DFT results

At the rev-vdW-DF2 level, Ge_As in Sr2Ni2As2N (C2/m, monoclinic) (1 in 8) (remark: doubtful: it includes the strain energy of another functional's geometry) shows a ΔE_sub of 0.5 eV.